First-principles data

ZnTi3C2 MAX phase, neutral carbon vacancy, 48-atom cell, μ_i = μ_i(pure element) | GGA-PBEsol | E_form: 2.4 eV
ordered Ba0.8Ca0.2F2 (I4/m, No. 87), neutral fluorine vacancy (7-fold site), 30-atom cell, μ_i = μ_i(pure element) | SevenNet-l3i5 (machine-learned potential) | E_form: 5.3 eV
Ba4GeP (P4/mmm, No. 123), neutral phosphorus vacancy, 24-atom cell, μ_i = μ_i(pure element) | r²SCAN | E_form: 3.6 eV
InAgSe2O8 (C2/m, No. 12), neutral oxygen vacancy (site 1 of 3), 36-atom cell, μ_i = μ_i(pure element) | r²SCAN | E_form: 1.2 eV
CuNi14Pt (Amm2, No. 38), neutral nickel vacancy (site 2 of 7), 48-atom cell, μ_i = μ_i(pure element) | r²SCAN | E_form: 1.8 eV
Pb2MgS2Se (P-3m1, No. 164), neutral lead on the sulfur site, 24-atom cell, μ_i = μ_i(pure element) | r2SCAN+rVV10 | E_form: 4.2 eV
Sc4O (Pm-3m), neutral Sc vacancy (12-fold site), 35-atom cell, O-rich | HSE (remark: doubtful: it includes the strain energy of another functional's geometry) | E_form: -0.4 eV
Ga4CoCa (P2_1/m, No. 11), neutral calcium vacancy, 24-atom cell, μ_i = μ_i(pure element) | r²SCAN | E_form: 2.9 eV
Au12Pd3V (P4/mmm, No. 123), neutral vanadium interstitial, 32-atom cell, μ_i = μ_i(pure element) | r2SCAN+D3(BJ) (remark: doubtful: it includes the strain energy of another functional's geometry) | E_form: 2.5 eV
PtTi10Sb5 (I422, No. 97), neutral titanium on the antimony site (next to 10 Ti), 32-atom cell, μ_i = μ_i(pure element) | r²SCAN | E_form: 2.2 eV
Ru5La2Si4 (Fmmm, No. 69), neutral silicon interstitial, 33-atom cell, μ_i = μ_i(pure element) | optB88-vdW (remark: doubtful: it includes the strain energy of another functional's geometry) | E_form: 2.1 eV
ordered Y2Ge0.5Sn0.5Se (I-4m2, No. 119), neutral selenium on the germanium site, 32-atom cell, μ_i = μ_i(pure element) | PET-OMat-S (machine-learned potential) | E_form: -1.9 eV
Mo2TiGe6 (C222, No. 21), neutral molybdenum vacancy, 36-atom cell, μ_i = μ_i(pure element) | GGA-PBEsol | E_form: 1.9 eV
Rh3Cu (I4/mmm), neutral Cu vacancy, 32-atom cell, Cu-rich | r2SCAN+SOC | E_form: 1.5 eV
Nb5Ta2HfN8 (P1, No. 1), neutral niobium on the tantalum site (site 1 of 2), 32-atom cell, μ_i = μ_i(pure element) | GAM (remark: doubtful: it includes the strain energy of another functional's geometry) | E_form: -0.3 eV
In3AuMg12 (P4/mmm, No. 123), neutral argon at an interstitial site, 32-atom cell, μ_i = μ_i(pure element) | r²SCAN | E_form: 5.0 eV
In7Sr2Ge (P-4m2, No. 115), neutral strontium interstitial, 30-atom cell, μ_i = μ_i(pure element) | r²SCAN | E_form: 2.7 eV
GaCo3Hf3 (Cmcm, No. 63), neutral hafnium on the gallium site, 42-atom cell, μ_i = μ_i(pure element) | vdW-DF2 (remark: doubtful: it includes the strain energy of another functional's geometry) | E_form: 1.4 eV
Ru2LaBaGe2 (P4mm, No. 99), neutral germanium vacancy (site 1 of 2), 24-atom cell, μ_i = μ_i(pure element) | HSE (remark: doubtful: it includes the strain energy of another functional's geometry) | E_form: 3.6 eV
GeSi5 (P63mc), neutral Si vacancy (site 4 of 5), 48-atom cell, Ge-rich | r²SCAN (remark: doubtful: the cell, or its vacuum, may be too small for this result) | E_form: 2.9 eV
ZnFeTa4 (P4/mcc, No. 124), neutral iron vacancy, 24-atom cell, μ_i = μ_i(pure element) | SevenNet-0 (machine-learned potential) | E_form: 1.7 eV
AuPd2Ca4 (R-3m, No. 166), neutral palladium vacancy, 28-atom cell, μ_i = μ_i(pure element) | SevenNet-l3i5 (machine-learned potential) | E_form: 1.4 eV
GaZn4Au3La2 (P-4m2, No. 115), neutral gold on the lanthanum site, 30-atom cell, μ_i = μ_i(pure element) | r2SCAN+SOC (remark: doubtful: it includes the strain energy of another functional's geometry) | E_form: 3.3 eV
Pd2YSi (P6_3/mmc, No. 194), neutral silicon vacancy, 32-atom cell, μ_i = μ_i(pure element) | HSE (remark: doubtful: it includes the strain energy of another functional's geometry) | E_form: 2.5 eV
Pd3PtCa2Si4 (P-4m2, No. 115), neutral platinum on the silicon site (site 1 of 3), 40-atom cell, μ_i = μ_i(pure element) | WC (remark: doubtful: it includes the strain energy of another functional's geometry) | E_form: 0.2 eV
La7Bi2SbN2 (I4/mmm), neutral La vacancy (site 3 of 3), 24-atom cell, from the pure elements | HSE (remark: doubtful: it includes the strain energy of another functional's geometry) | E_form: 1.4 eV
ordered Hg0.75Zn0.25Se0.5Te0.5 (Pm, No. 6), neutral mercury vacancy (site 2 of 3), 32-atom cell, μ_i = μ_i(pure element) | WC (remark: doubtful: it includes the strain energy of another functional's geometry) | E_form: 1.2 eV
RbNaCuP (P21/m), neutral P vacancy, 32-atom cell, from the pure elements | HSE (remark: doubtful: it includes the strain energy of another functional's geometry) | E_form: 3.5 eV
AgBiTe2 (R-3m), neutral Te vacancy, 28-atom cell, from the pure elements | HSE (remark: doubtful: it includes the strain energy of another functional's geometry) | E_form: 1.7 eV
Sc4TeSe3 (Pmmm), neutral Se vacancy (site 1 of 2), 32-atom cell, from the pure elements | GGA-PBEsol | E_form: 3.8 eV
SnIn2Mg3O8 (Cm, No. 8), neutral oxygen vacancy (site 5 of 8), 28-atom cell, μ_i = μ_i(pure element) | r²SCAN | E_form: 4.8 eV
CoFeP4 (P2/m, No. 10), neutral cobalt vacancy, 24-atom cell, μ_i = μ_i(pure element) | MACE-MPA-0 (machine-learned potential) | E_form: 3.1 eV